{"formula": "the reaction Ir(CH2CHCH2)(CH2CHCH)* → Ir(CH2CHCH2)* + CH2CHCH* on Ir(100)", "xc": "harmonic transition-state theory on r²SCAN+rVV10//rev-vdW-DF2", "remark": "the same calculation in rev-vdW-DF2 missed its lab check on barriers", "log10 of the forward rate constant in s⁻¹ (200 °C)": 8.9, "log10 of the forward rate constant in s⁻¹ (300 °C)": 9.6, "log10 of the forward rate constant in s⁻¹ (400 °C)": 10.2, "log10 of the backward rate constant in s⁻¹ (300 °C, per site at unit coverages)": 6.5}
{"formula": "Al(N(CH3)2)3* → Al(N(CH3)2)2* + N(CH3)2* on the Al-terminated (100) surface of RuAl with 16.1 O/nm² preadsorbed", "case": "supercell area of 1.61 nm²", "xc": "harmonic transition-state theory on r²SCAN+rVV10//rev-vdW-DF2", "remark": "the same calculation in rev-vdW-DF2 missed its lab check on clean surfaces' barriers; the surface itself rearranges; the layer rearranges into a lower form than its reference; counts from the reactant's rearranged layer; the top may be too high, as its layer is in a higher form than the reactant's; may include a further rebuilding of the surface; only an estimate, as no saddle converged; may be too fast, as any rise to the separated fragments isn't counted", "log10 of the forward rate constant in s⁻¹ (200 °C)": -7.2, "log10 of the forward rate constant in s⁻¹ (300 °C)": -3.6, "log10 of the forward rate constant in s⁻¹ (400 °C)": -1.0}
{"formula": "CH3CH2OH* → CH3CH2O* + H* on Ru(0001) precovered with 1.3 dmpd nm⁻²", "case": "1.59 nm² cell, dmpd: 2,4-dimethylpentadienyl", "xc": "harmonic transition-state theory on optB88-vdW//rev-vdW-DF2", "remark": "the same calculation in rev-vdW-DF2 missed its lab check on clean surfaces' barriers", "log10 of the forward rate constant in s⁻¹ (200 °C)": 8.2, "log10 of the forward rate constant in s⁻¹ (300 °C)": 9.0, "log10 of the forward rate constant in s⁻¹ (400 °C)": 9.6, "log10 of the backward rate constant in s⁻¹ (300 °C, per site at unit coverages)": 3.2}
{"formula": "loss of one Si atom from adsorbed SiHSi to the Rh(100) surface, leaving SiH* and Si*", "xc": "harmonic transition-state theory on RPBE//rev-vdW-DF2", "remark": "an adsorbate has partly split", "log10 of the forward rate constant in s⁻¹ (200 °C)": 1.6, "log10 of the forward rate constant in s⁻¹ (300 °C)": 3.6, "log10 of the forward rate constant in s⁻¹ (400 °C)": 5.0}
{"formula": "MoO2F2(ads) → MoO2F(ads) + F(ads) on Mo(110) at a NH precoverage of 10.7 nm⁻²", "case": "supercell area of 1.12 nm²", "xc": "harmonic transition-state theory on r²SCAN+rVV10//rev-vdW-DF2", "remark": "the same calculation in rev-vdW-DF2 missed its lab check on clean surfaces' barriers; the layer rearranges into a higher form than its reference, and a lower one may exist; the barrier may be too high, as the path starts above the reactants' lowest state; may be too fast, as any rise to the separated fragments isn't counted", "log10 of the forward rate constant in s⁻¹ (200 °C)": 2.7, "log10 of the forward rate constant in s⁻¹ (300 °C)": 4.5, "log10 of the forward rate constant in s⁻¹ (400 °C)": 5.8}
{"formula": "reaction Al(CH3CH(CH2)CH3)(iPr-amd)* → Al(iPr-amd)* + CH3CH(CH2)CH3* on Al/Cu-terminated θ-CuAl2(101)", "case": "iPr-amd: N,N'-diisopropylacetamidinate", "xc": "harmonic transition-state theory on rev-vdW-DF2", "remark": "this method missed its lab check on barriers", "log10 of the forward rate constant in s⁻¹ (200 °C)": 6.0, "log10 of the forward rate constant in s⁻¹ (300 °C)": 7.4, "log10 of the forward rate constant in s⁻¹ (400 °C)": 8.3, "log10 of the backward rate constant in s⁻¹ (300 °C, per site at unit coverages)": 9.0}
{"formula": "AlI3* → AlI2* + I* on Al/Ni-terminated NiAl(110) with 3.0 Me-amd per nm²", "case": "1.64 nm² cell, Me-amd: N,N'-dimethylacetamidinate", "xc": "harmonic transition-state theory on optB88-vdW//rev-vdW-DF2", "remark": "the same calculation in rev-vdW-DF2 missed its lab check on clean surfaces' barriers; a pose with a barely broken bond is lower; an adsorbed state may be short-lived; it may split as it lands; no saddle, as the path falls straight to the products; may be too fast, as any rise to the separated fragments isn't counted", "log10 of the forward rate constant in s⁻¹ (200 °C)": 6.9, "log10 of the forward rate constant in s⁻¹ (300 °C)": 7.7, "log10 of the forward rate constant in s⁻¹ (400 °C)": 8.2}
{"formula": "reaction SiH3CH3* → SiH2CH3* + H* on Si-terminated CoSi2(111) precovered with 2.7 Me-amd per nm²", "case": "1.49 nm² cell, Me-amd: N,N'-dimethylacetamidinate", "xc": "harmonic transition-state theory on rev-vdW-DF2", "remark": "this method missed its lab check on clean surfaces' barriers; the layer rearranges into a lower form than its reference; the layer has a lower arrangement that the search missed; counts from the reactant's rearranged layer; the top may be too high, as its layer is in a higher form than the reactant's", "log10 of the forward rate constant in s⁻¹ (200 °C)": 1.6, "log10 of the forward rate constant in s⁻¹ (300 °C)": 3.2, "log10 of the forward rate constant in s⁻¹ (400 °C)": 4.3}
{"formula": "MoO2Br2* dissociation to MoOBr2* + O* over O-precovered (12.1 nm⁻²), Si-terminated tetragonal MoSi2(112)", "case": "supercell area of 1.24 nm²", "xc": "harmonic transition-state theory on optB88-vdW//rev-vdW-DF2", "remark": "the same calculation in rev-vdW-DF2 missed its lab check on clean surfaces' barriers; the surface itself rearranges; the layer rearranges into a higher form than its reference, and a lower one may exist; it may split as it lands; the layer has a lower arrangement that the search missed; may include a further rebuilding of the surface; only an estimate, as no saddle converged; may be too fast, as any rise to the separated fragments isn't counted", "log10 of the forward rate constant in s⁻¹ (200 °C)": 3.7, "log10 of the forward rate constant in s⁻¹ (300 °C)": 5.1, "log10 of the forward rate constant in s⁻¹ (400 °C)": 6.1}